* amorphous InGaZnO4, O atom (bonded to 1 In, 1 Ga and 2 Zn; 2.75 Å from the defect) at an O vacancy (charge +2; the missing O was bonded to 2 In and 2 Zn; nearest metals Zn at 2.0 Å, In at 2.2 Å, In at 2.5 Å, Zn at 2.6 Å and Ga at 3.1 Å): LAK on r²SCAN geometries (remark: such values missed their lab check; a learned potential made the glass; includes a lasting rearrangement of the glass) quadrupole coupling C_Q of ¹⁷O -2.70 MHz